Calculations on the reaction O-SiH3* + H2O → O-SiH2(OH)* + H2 (co-reactant's ligand exchange; following O-H* + SiH3(NiPr2) → O-SiH3* + HNiPr2; the grafted Si is bonded to one O of the surface) on α-cristobalite SiO2(101) with 4.9 single silanols per nm² (1.63 nm² cell) with HSE06-D3(BJ)//r²SCAN+rVV10 (remark: r2SCAN+rVV10 missed its lab check on barriers) yield an activation energy with respect to the adsorbed reactant of 1.34 eV, a saddle-point energy relative to the separated reactants of 0.64 eV and a barrier for the back reaction of the adsorbed products of 1.96 eV.
Calculations on the reaction AsH3(g) → AsH2* + H* (dissociative adsorption) at the two atoms of the upper terrace's last dimer (bare Si and bare Si) on otherwise H-covered Si(001)-2×1 with rebonded SB steps (4.73 nm² cell) with RPBE//r²SCAN+rVV10 (remark: r2SCAN+rVV10 missed its lab check on barriers) yield an activation energy with respect to the adsorbed reactant of 0.43 eV, a saddle-point energy relative to the separated reactants of 0.16 eV and a reverse reaction barrier of 2.16 eV.
Calculations on the etch step (*N)2(*NH)Si(OCH3) + HF(g) → (*N)2SiF(OCH3)···*NH2 (HF adding across the Si-N back bond (to *NH)) on β-Si3N4(0001) with 6.0 NH2 and 6.0 NH per nm² (1.50 nm² cell) with HSE06-D3(BJ)//r²SCAN+rVV10 with a CCSD(T) cluster correction (remark: r2SCAN+rVV10 missed its lab check on barriers) yield a reaction barrier measured from the adsorbed initial state of 1.58 eV, a relative TS energy (separated reactants = 0) of 0.89 eV and an activation energy of the reverse reaction of 0.37 eV.
Calculations on the reaction Cl* + H* → HCl(g) (recombinative desorption) at neighbouring atoms of two dimers in one row (Si-Cl and Si-H) on otherwise H-covered Si/Ge(001)-(2×1) with 1 ML Si (A = 2.56 nm² per surface cell) with RPBE//r²SCAN+rVV10 (remark: r2SCAN+rVV10 missed its lab check on barriers; a state with two lone dangling bonds may have a lower, spin-polarized form; the saddle may be that of another motion) yield an activation energy of 2.61 eV, a barrier for the back reaction of the adsorbed products of -0.04 eV and an overall kinetic barrier for reaction and desorption (largest cumulative climb between any state and a later one) of 2.72 eV.
With RPBE//r²SCAN+rVV10, we obtain for the reaction O-H* + HfCl4 → O-HfCl3* + HCl (first ligand exchange) on amorphous Ta2O5 with 4.7 OH per nm² (1.27 nm² cell) (remark: r2SCAN+rVV10 missed its lab check on barriers; one patch of a glass that a learned potential made) a ΔE‡ relative to the adsorbed reactants of 0.21 eV, a relative energy of the TS (separated reactants = 0) of -0.08 eV and a transition-state energy relative to the adsorbed products of 0.36 eV.